Calculated properties

crystal	symmetry	case	method	remark	maximum zone-center phonon frequency (no LO-TO splitting) [1/cm]
cubic Cs$_3$AlF$_6$	Fm$\bar{3}$m	-	SevenNet-0 (machine-learned potential)	without LO-TO splitting	530
rhombohedral Ge$_3$Si	R$\bar{3}$m	+0.5% biaxial strain in the (0001) plane	PET-MAD-S 1.6 (machine-learned potential)	without LO-TO splitting	463
TiAlN2	R3m	-	PET-MAD-S 1.6 (machine-learned potential)	without LO-TO splitting	750
orthorhombic Mg$_3$HgSe$_2$Te$_2$	Pmmm	-	PET-OMat-S (machine-learned potential)	without LO-TO splitting	241
trigonal Ta$_4$CN	P312	-	PET-OMat-S (machine-learned potential)	without LO-TO splitting	658
ZrTe$_2$	-	nanosheet, on the lattice of TiTe2	LDA	without LO-TO splitting	234
tetragonal YScAl$_2$O$_6$	I$\bar{4}$2m	-	SevenNet-l3i5 (machine-learned potential)	without LO-TO splitting	768
NiBr2	R-3m	+0.8% biaxial strain in the (0001) plane	vdW-DF-C09	doubtful: differences from other cells or methods may come from unequal k-meshes, smearings or other settings; without LO-TO splitting	201